triclinic TiZrHfTe₃S₃ (space group P1, no. 1); optB86b-vdW (remark: doubtful: it includes the strain energy of another functional's geometry); energy of formation -1.21 eV per atom
Sr2Zn3Al4Si (space group P-4m2); r2SCAN+rVV10 (remark: doubtful: it includes the strain energy of another functional's geometry); energy of formation -0.30 eV per atom
Al2ScPd2 (space group C2/m); DFT-LDA; energy of formation -0.83 eV per atom
tetragonal CuCdAu₂Sc₂ (space group I4/mmm, no. 139); BEEF-vdW; energy of formation -0.48 eV per atom